pristine tungsten (110) substrate, surface W atom (bonded to 10 W, and to Cl and B of the adsorbate; 0.1 Å above the adsorbate-free surface's top heavy atom; one of 3 alike) beside intact adsorbed BCl3, adsorbate coverage of 0.88 per nm² by r²SCAN+rVV10 (remark: at best metastable, as a reacted form is lower) -> lower end of the W–W bond-length range 2.73 Å, d<sub>max</sub>(W–W) 3.23 Å, bond length between surface W and adsorbate Cl 2.54 Å, bond length between surface W and adsorbate B 2.60 Å
Rh(100) slab, initially bare, with O surface coverage of 20.9 atoms per square nanometre, cell area 1.15 nm² by rev-vdW-DF2//r²SCAN+rVV10 (remark: a rebuilt layer, which a real surface needn't reach; its electronic state is in doubt; r2SCAN+rVV10 missed its lab check on level shifts; r2SCAN+rVV10's magnetism here may be an artefact; this coverage is unstable against its neighbours, or a lower structure was missed) -> WF 6.76 eV, change in work function from the unmodified surface 1.38 eV
clean (110) surface of molybdenum, MoO2Cl2 adsorbed on a full inhibitor layer of methanethiol (bound by MeSH → CH3S* + ½ H2; 7.8 per nm²), supercell area of 1.54 nm² by rev-vdW-DF2//r²SCAN+rVV10 (remark: not checked against measurements; the adsorbed precursor is ionized, so this holds only at about one per cell) -> energy change on adsorption of the intact molecule (negative if bound) -0.98 eV
free-standing monolayer 1H-MoS2 with two S vacancies, one in each face and as close as they can be, at 6% biaxial tension, in a periodic sheet of 79 atoms by HSE06+rVV10 on r²SCAN+rVV10 geometries -> ε<sub>HOMO</sub> relative to E<sub>vac</sub> -6.10 eV, LUMO level (vacuum level = 0) -5.48 eV
the third transition state in the aqueous cleavage of the Si-O bond of Si(CH3)(OH)2-OSiH3 (a cluster model of a low-k organosilicate) by water (helped by H2SO4), 3 further explicit waters, etchant at 1 mol/L, its parts already together, associative path; at this point: Si-O breaks and H transfer by ωB97M-V/SMD//B3LYP-D4 -> Si–O(leaving group) Wiberg bond index 0.21, net atomic charge of the silicon centre from intrinsic atomic orbitals 1.80 e, leaving O atom charge (IAO) -0.88 e
clean (111) surface of copper, reaction toluidine → C7H8N* + H* (by N-H scission; toluidine = p-toluidine), supercell area of 0.88 nm² by RPBE//r²SCAN+rVV10 (remark: r2SCAN+rVV10 missed its lab check on barriers) -> activation energy E<sub>a</sub> referenced to the adsorbed state 1.92 eV, transition-state energy relative to the separated reactants 2.47 eV
interstitial Al in amorphous Ta<sub>39</sub>Al<sub>14</sub>N<sub>47</sub>, geometry-optimized from the largest cavities, site average by RPBE on r²SCAN geometries (remark: the same calculation in r2SCAN missed its lab check; a learned potential made the glass; single hops understate the barrier to diffusion) -> E<sub>m</sub> of the easiest single hop 1.17 eV, E<sub>sol</sub> at the saddle point of the easiest hop, referenced to bulk Al 2.09 eV
gaseous RuHF4 by r²SCAN-D4//PBE0-D3(BJ) -> ΔE(BS doublet − quartet) 52.8 kJ mol⁻¹